r²SCAN run on Rb2I2BrCl (space group Cm) finished: lowest Γ-point phonon frequency excluding acoustic modes (imaginary reported as negative) = 23.82 cm⁻¹, direction-averaged optical dielectric constant = 3.150, directionally averaged long-wavelength refractive index = 1.775
PBEsol run on OsRuFe2P8 (space group C2/m) finished: lowest Γ-point phonon frequency excluding acoustic modes (imaginary reported as negative) = 124.3 cm⁻¹
EAM (force field) run on intermetallic PdPt (space group C2/m) finished: lowest Γ-point phonon frequency excluding acoustic modes (imaginary reported as negative) = 78.91 cm⁻¹
PBEsol run on Yb4Sb2O (space group I4/mmm), same cell size and shape as Eu4Sb2O finished: lowest Γ-point phonon frequency excluding acoustic modes (imaginary reported as negative) = -50.08 cm⁻¹